DFT results

compound & system & method & remark & result \\
\hline
*Zn(C2H5)F → *Zn(C2H5) + *F over Ru(0001) & - & rev-vdW-DF2 & this method missed its lab check & energy barrier for the surface reaction from the adsorbed initial state 0.10 eV; transition-state energy referenced to the vapor-phase reactant -1.37 eV \\
CHCHCCH* → C2H2* + CHC* on Si-terminated IrSi(011) (b < a < c) & - & r²SCAN+rVV10//rev-vdW-DF2 & the same calculation in rev-vdW-DF2 missed its lab check & energy barrier for the surface reaction from the adsorbed initial state 2.32 eV \\
*Al(CH3)2F → *Al(CH3)2 + *F over Rh(111) & - & RPBE//rev-vdW-DF2 & - & energy barrier for the surface reaction from the adsorbed initial state 1.32 eV; transition-state energy referenced to the vapor-phase reactant 0.61 eV \\
decomposition of adsorbed Ta(CH3O)3(NH) to adsorbed Ta(CH3O)3N and adsorbed H on the nitrogen-terminated (10-11) face of ε-TaN & - & optB88-vdW//rev-vdW-DF2 & the same calculation in rev-vdW-DF2 missed its lab check & energy barrier for the surface reaction from the adsorbed initial state 0.77 eV \\
SiH3SiH* → SiH3* + SiH* over the Si-terminated (011) facet of RhSi (MnP-type structure, b < a < c) & - & rev-vdW-DF2 & this method missed its lab check & energy barrier for the surface reaction from the adsorbed initial state 0.59 eV \\
cyclo[C(CH2CH3)(SiI3)CHCHCHCH](ads) → cyclo[C(CH2CH3)(SiI2)CHCHCHCH](ads) + I(ads) over Si-terminated CoSi2 (111) & - & r²SCAN+rVV10//rev-vdW-DF2 & the same calculation in rev-vdW-DF2 missed its lab check & energy barrier for the surface reaction from the adsorbed initial state 0.37 eV; transition-state energy referenced to the vapor-phase reactant -0.46 eV \\
dissociation of adsorbed OH into adsorbed H and O on Cu(111) & - & rev-vdW-DF2 & this method missed its lab check & energy barrier for the surface reaction from the adsorbed initial state 1.64 eV \\
Pt(CH3)2* → Pt(CH3)* + CH3* on Si-terminated PtSi(011) (b < a < c) & - & RPBE//rev-vdW-DF2 & a pose with a barely broken bond is lower; the barrier may be too low, as DFT didn't follow the whole path; an earlier saddle may be higher; the top lies below the separated reactants or products & energy barrier for the surface reaction from the adsorbed initial state -0.03 eV \\
splitting of CHNH* into CH* and NH* on the Al3Ta(110) surface with aluminum as the outermost layer & - & rev-vdW-DF2 & this method missed its lab check & energy barrier for the surface reaction from the adsorbed initial state 0.80 eV \\
splitting of adsorbed SiClF2 into adsorbed SiClF and one fluorine adatom on the silicon-terminated (10-11) plane of hexagonal MoSi2 & - & RPBE//rev-vdW-DF2 & - & energy barrier for the surface reaction from the adsorbed initial state 0.06 eV \\
decomposition of adsorbed Ir(CH2CHCH2)(CO)2 to adsorbed Ir(CO)2 and adsorbed CH2CHCH2 on the Ir(211) surface & - & RPBE//rev-vdW-DF2 & - & energy barrier for the surface reaction from the adsorbed initial state 0.33 eV \\
the reaction (Cp)* → cyclo[CCHCHCHCH]* + H* on Al/Rh-terminated RhAl(110) & - & r²SCAN+rVV10//rev-vdW-DF2 & the same calculation in rev-vdW-DF2 missed its lab check & energy barrier for the surface reaction from the adsorbed initial state 0.98 eV \\
bond-breaking step that turns adsorbed SiCl3N(CH3)2 into adsorbed SiCl2N(CH3)2 plus chlorine adatom on Co/Si-terminated CoSi(100) & - & RPBE//rev-vdW-DF2 & an adsorbed state has a lower form, perhaps behind a barrier; DFT didn't follow the whole path; the reactant is unbound in this method, so this means little & energy barrier for the surface reaction from the adsorbed initial state 0.51 eV \\
the reaction COH* → OH* + C* on Mo(111) & - & r²SCAN+rVV10//rev-vdW-DF2 & the same calculation in rev-vdW-DF2 missed its lab check & energy barrier for the surface reaction from the adsorbed initial state 0.36 eV \\
the reaction CHCO* → CH* + CO* on Co(0001) & - & rev-vdW-DF2 & this method missed its lab check & energy barrier for the surface reaction from the adsorbed initial state 0.44 eV \\
reaction cyclo[CH(SiH)CHCHCHCH]* → (Cp)* + SiH* on Sc/Si-terminated ScSi(010) (axes c < a < b) & - & r²SCAN+rVV10//rev-vdW-DF2 & the same calculation in rev-vdW-DF2 missed its lab check; the program warned about an electronic state; the saddle has no imaginary mode on a rigid slab & energy barrier for the surface reaction from the adsorbed initial state 0.30 eV \\
reaction HF* → F* + H* on Si/Ti-terminated C54-TiSi2(131) (axes a < b < c) & - & r²SCAN+rVV10//rev-vdW-DF2 & the same calculation in rev-vdW-DF2 missed its lab check & energy barrier for the surface reaction from the adsorbed initial state 0.01 eV; transition-state energy referenced to the vapor-phase reactant -0.90 eV \\
reaction Hf(NH3)CpCl2* → Hf(NH3)CpCl* + Cl* on Hf/N-terminated HfN(100) & - & optB88-vdW//rev-vdW-DF2 & the same calculation in rev-vdW-DF2 missed its lab check; the program warned about an electronic state & energy barrier for the surface reaction from the adsorbed initial state 0.42 eV \\
the reaction Al(N(CH3)2)* → Al* + N(CH3)2* on Al/Ni-terminated NiAl(110) precovered with 6.4 O per nm² & 0.94 nm² cell & rev-vdW-DF2 & this method missed its lab check on clean surfaces' barriers; the surface itself rearranges; the search may have missed a lower arrangement of the layer & energy barrier for the surface reaction from the adsorbed initial state 1.47 eV; reverse Ea relative to isolated adsorbed products 0.73 eV; transition-state energy relative to that on the clean surface, both referenced to the gas phase -0.50 eV \\
reaction Ni(tmeda)* → Ni(CH3N(CH3)CH2CHN(CH3)CH3)* + H* on Ni(111) & tmeda: tetramethylethylenediamine & RPBE//rev-vdW-DF2 & the barrier may be too low, as DFT didn't follow the whole path & energy barrier for the surface reaction from the adsorbed initial state 1.35 eV \\
the reaction Al(N(CH3)2)2F* → Al(N(CH3)2)2* + F* on Al/Ir-terminated IrAl(110) & - & optB88-vdW//rev-vdW-DF2 & the same calculation in rev-vdW-DF2 missed its lab check & energy barrier for the surface reaction from the adsorbed initial state 1.13 eV; transition-state energy referenced to the vapor-phase reactant -2.01 eV \\
the reaction SiCl2F2* → SiClF2* + Cl* on Ru/Si-terminated CsCl-type RuSi(110) & - & r²SCAN+rVV10//rev-vdW-DF2 & the same calculation in rev-vdW-DF2 missed its lab check & energy barrier for the surface reaction from the adsorbed initial state 0.67 eV; transition-state energy referenced to the vapor-phase reactant 0.25 eV \\
reaction Ru(dmbd)(CO)3* → Ru(CO)3* + dmbd* on Al-terminated RuAl(100) & dmbd: 2,3-dimethylbutadiene & optB88-vdW//rev-vdW-DF2 & the same calculation in rev-vdW-DF2 missed its lab check; DFT didn't follow the whole path & energy barrier for the surface reaction from the adsorbed initial state 0.38 eV; transition-state energy referenced to the vapor-phase reactant -1.06 eV \\
Mo(N(CH3)2)(NH)* dissociation to Mo(NH)* + N(CH3)2* on β-Mo2N(001) (Mo/N-terminated) & - & r²SCAN+rVV10//rev-vdW-DF2 & the same calculation in rev-vdW-DF2 missed its lab check & energy barrier for the surface reaction from the adsorbed initial state 1.65 eV \\